DFT results

r2SCAN + SOC gives holes in HfZrGe2O8 (space group I-4m2) a S at carrier concentration 1e+18 cm⁻³ and T = 600 K of 808 uV/K, a S at carrier concentration 1e+19 cm⁻³ and T = 600 K of 610 uV/K, a S at carrier concentration 1e+20 cm⁻³ and T = 600 K of 413 uV/K and a S at carrier concentration 1e+21 cm⁻³ and T = 600 K of 224 uV/K.